Simulation summary

cubic CaPd$_4$Ag (F$\bar{4}$3m); DFT (r2SCAN); permittivity at 633 nm (ε1) -7.2; permittivity at 633 nm (ε2) 14
tetragonal ScTi$_2$Ni$_2$ (P4/mbm); DFT (r2SCAN); permittivity at 633 nm (ε1) -0.32; permittivity at 633 nm (ε2) 17
rhombohedral Sc$_4$RhPd$_2$Au (R$\bar{3}$m); DFT (r2SCAN); permittivity at 633 nm (ε1) -4.2; permittivity at 633 nm (ε2) 7.8
HfAuB (Cmcm); DFT (r2SCAN); permittivity at 633 nm (ε1) 6.1; permittivity at 633 nm (ε2) 20
monoclinic Pd$_8$Al$_2$Te (C2/m); DFT (r2SCAN); permittivity at 633 nm (ε1) -3.8; permittivity at 633 nm (ε2) 18
ZrFe4B (P6/mmm); DFT (r2SCAN); permittivity at 633 nm (ε1) -1.1; permittivity at 633 nm (ε2) 26
tetragonal MgRuGe (I4mm); DFT (r2SCAN); permittivity at 633 nm (ε1) 13; permittivity at 633 nm (ε2) 19
monoclinic Sc$_4$Hf$_4$Zr (C2/m); DFT (r2SCAN); permittivity at 633 nm (ε1) 0.98; permittivity at 633 nm (ε2) 22